Calculated properties

[HSE] Pb2Ni5O12 in P2/m, #10: computed band gap = 1.41 eV